Computed values

When a freestanding corundum-type Al2O3 (α phase, R-3c) nanosheet with (10-10) faces and a thickness of 8 cation layers (indexed on a 4.8 × 4.8 × 13.0 Å cell, 2×1 cell, bare, doped with 2 Mg for Al and 1 O vacancy per 123 Å² cell, dopants in the middle layers) is calculated with r2SCAN+rVV10 (remark: not checked against measurements), the mean effective coordination number of Mg is 5.25, the mean bond length of Mg is 2.053 Å, the mean Bader charge of Mg is 1.69 e, the shortest distance from Mg to Mg is 4.74 Å, the shortest distance from Mg to O vacancy is 1.88 Å and the mean change in the bond vectors far from the dopants is 0.07 Å. When a free-standing (001) film of 6 cation layers cut from polar orthorhombic (Pca21) HfO2 (polar axis c, 1×2 cell, with 2 × (OH⁻ added on the positive face and H⁺ added on the negative face), doped with 1 Mg for Hf and 1 O vacancy per 52 Å² cell, dopants in the middle layers) is calculated with r2SCAN+rVV10 (remark: not checked against measurements; the doped film is only metastable), the mean effective coordination number of Mg is 5.6, the mean bond length of Mg is 2.097 Å, the mean Bader charge of Mg is 1.70 e, the shortest distance from Mg to O vacancy is 4.47 Å and the mean change in the bond vectors far from the dopants is 0.06 Å.